First-principles data

compound, case, method, remark, result
cubic boron nitride, "V_B-La_B pair, in the energetically most favorable arrangement on its migration route", r²SCAN, not checked against measurements, "lowest principal value of the elastic dipole (positive if it expands the crystal) (charge -3, Fermi level at the valence band top) 32.0 eV; middle principal value of the elastic dipole (positive if it expands the crystal) (charge -3, Fermi level at the valence band top) 71.6 eV; highest principal value of the elastic dipole (positive if it expands the crystal) (charge -3, Fermi level at the valence band top) 84.9 eV"
LaCl3 surface with (10-10) orientation, "reaction La* + 3 Cl* + 2 THF(g) → La vacancy + LaCl3(THF)2(g) at a top La atom (originally bonded to 8 Cl), lateral cell area of 1.96 nm²", r2SCAN+rVV10, not checked against measurements, overall reaction energy per atom removed 2.51 eV
SiO2(101) surface (α-cristobalite) bearing 4.9 OH/nm² as single silanols, "reaction O-Si(SiCl3)Cl2* + NH3 → O-Si(SiCl3)Cl(NH2)* + HCl (co-reactant's ligand exchange; following O-H* + Si2Cl6 → O-Si(SiCl3)Cl2* + HCl; the grafted Si is bonded to one O of the surface; SiCl3 = trichlorosilyl), 1.63 nm² slab cell", ωB97M-V//r2SCAN+rVV10 with a CCSD(T) cluster correction, r2SCAN+rVV10 missed its lab check on barriers; the saddle covers only part of the step, activation barrier (largest rise from a minimum to a saddle) 0.74 eV; transition-state energy (relative to the separated reactants) -0.07 eV
clean GaAs(001)-c(4×4)β, "reaction Sb(CH3)3(g) → Sb(CH3)2* + CH3* (dissociative adsorption) at the two atoms of one dimer (bare As and bare As), the dimer is the middle one of its block, 1.28 nm² cell", RPBE//r2SCAN+rVV10, not checked against measurements, "adsorption energy before reaction (negative if bound) 0.17 eV; reaction energy (from the separated reactants to the product, at the best site found) 0.28 eV"
"layered hexagonal phase of ZnO with aluminum on 4.17% of the cation sites and a compensating cation-vacancy concentration of 2.08% of those sites, constrained to stay flat", "fully relaxed, single Zn45Al2O48 SQS", r2SCAN+rVV10, -, lattice constant a 3.404 Å; lattice constant c 4.425 Å
clean C54 TiSi2(001) surface, "surface Si atom (bonded to 2 Si and 4 Ti, and to C of the adsorbate; 0.1 Å below the adsorbate-free surface's top heavy atom) beside intact adsorbed CF, at a coverage of 0.64/nm²", r2SCAN+rVV10, "the thin slab distorts; the surface is metastable, as it has a lower form; at best metastable, as a reacted form is lower", bond length Si-Si 2.47 Å; shortest bond length Si-Ti 2.56 Å; longest bond length Si-Ti 2.82 Å; bond length Si-C (to the adsorbate) 1.86 Å
beryllium-doped GaSb (F-43m) with a dopant concentration of 2.7×10²⁰ atoms/cm³ (1.56% of the gallium replaced), "periodic doping, neutral charge state, lattice vectors held at pristine r2SCAN+rVV10 values, SOC off", TASK on r2SCAN geometries, not checked against measurements, Fermi level below the valence band edge (undoped host with as many holes in jellium) 0.175 eV
gaseous TiCl(OMe)3, name: chlorotrimethoxotitanium, binary-encounter-Bethe (BEB) theory on G0W0 levels//ωB97X-D3(BJ), not checked against measurements, "electron-impact ionization rate coefficient (Maxwellian electrons, kT = 2 eV) 4e-16 m³/s; electron-impact ionization rate coefficient (Maxwellian electrons, kT = 3 eV) 3.7e-15 m³/s; electron-impact ionization rate coefficient (Maxwellian electrons, kT = 5 eV) 2.6e-14 m³/s; electron-impact ionization rate coefficient (Maxwellian electrons, kT = 10 eV) 1.4e-13 m³/s"